Computed values

Within r²SCAN+rVV10, Cs4InCl5 (space group I4) is found to have a mean Bader basin volume (Cs) of 39.5 Å³, a mean Bader basin volume (In) of 35.0 Å³ and a mean Bader basin volume (Cl) of 37.2 Å³.